Calculated properties

1. luzonite-type InGa₃P₄: PBE density 4.186 g/cm³, mean distance to the nearest neighbour 2.420 Å, lattice constant a 5.622 Å, mean distance from In to its 4 nearest neighbours 2.532 Å, mean distance from Ga to its 4 nearest neighbours 2.404 Å
2. Ge₉SnSi₂ (space group Cm, no. 8): LDA density 5.089 g/cm³, mean distance to the nearest neighbour 2.414 Å, lattice constant a 6.919 Å, lattice constant b 11.99 Å, lattice constant c 6.913 Å, β of the conventional cell 109.5 °
3. Si₇C (space group P4̄3m, no. 215): PBEsol density 2.523 g/cm³, mean distance to the nearest neighbour 2.120 Å, lattice constant a 5.159 Å, mean distance from C to its 4 nearest neighbours 1.999 Å, mean distance from Si to its 4 nearest neighbours 2.276 Å
4. SrPbRu₂O₆ (space group I4̄2m, no. 121): PBEsol density 8.222 g/cm³, mean distance to the nearest neighbour 2.089 Å, lattice constant a 5.495 Å, lattice constant c 7.932 Å, mean distance from Sr to its 12 nearest neighbours 2.776 Å, mean distance from Pb to its 12 nearest neighbours 2.775 Å